Computed values

When a LuYO3(0001) slab (#148) (t_film = 9.9 Å) is calculated with DFT-r2SCAN, the surface energy is 1.60 J/m².
When a Bi2ZrHf3P2(11-20) slab (#156) (t_film = 9.5 Å) is calculated with DFT-PBEsol, the surface energy is 1.67 J/m².
We ran DFT-r2SCAN on a Pt2TaSe3Te3(010) slab (#8) (t_film = 5.8 Å) and found that its surface energy is 0.52 J/m².
When a Pd3Mo(11-20) slab (#166) (t_film = 6.9 Å) is calculated with PET-OMat-S (machine-learned potential), the surface energy is 1.81 J/m².
We ran DFT-HSE06 on a Zn6Zr5Y(001) slab (#71) (t_film = 21.2 Å) (remark: doubtful: it includes the strain energy of another functional's geometry) and found that its surface energy is 1.83 J/m².
We ran r²SCAN+rVV10 on a Pb2CsCl5(100) slab (#71) (t_film = 6.5 Å) and found that its surface energy is 0.33 J/m².
We ran DFT-HSE06 on a Mo8W2Nb(100) slab (#12) (t_film = 11.2 Å) (remark: doubtful: it includes the strain energy of another functional's geometry) and found that its surface energy is 3.87 J/m².
When a NiCoScGe2(100) slab (#119) (t_film = 3.8 Å) is calculated with PET-OMat-S (machine-learned potential), the surface energy is 1.35 J/m².
When the (100) surface of CaZnGa3 (I4mm) (8.3 Å film) is calculated with r²SCAN+SOC, the surface energy is 0.91 J/m².
We ran r²SCAN+SOC on a Ga4InAs4Sb(010) slab (#8) (t_film = 8.2 Å) (remark: doubtful: it includes the strain energy of another functional's geometry) and found that its surface energy is 0.61 J/m².
When a Ca3Sr2Ba2(100) slab (#2) (t_film = 7.7 Å) is calculated with DFT-PBEsol, the surface energy is 0.51 J/m².
When a Cd3S2Te(11-20) slab (#156) (t_film = 6.4 Å) is calculated with vdW-DF-cx (remark: doubtful: it includes the strain energy of another functional's geometry), the surface energy is 0.45 J/m².